1. La2(CN2)3 (space group C2/m): r2SCAN+rVV10 bulk modulus K 92 GPa
2. Co1 H1 O2 (space group R3m): r2SCAN+U bulk modulus K 151 GPa
3. rubidium sodium gold arsenide Rb2NaAu3As2 (space group P21/m): r2SCAN+rVV10 bulk modulus K 29 GPa
4. Gd2Mg2CuAg3 intermetallic (space group Pn-3m): GGA-PBE bulk modulus K 62 GPa